| compound | symmetry | functional | near-Fermi-level density of states (DOS, window half-width ≈ 0.2 eV) [states/eV per atom] |
|---|---|---|---|
| Rh₄Ni | I4/mmm, No. 139 | r2SCAN meta-GGA | 1.389 |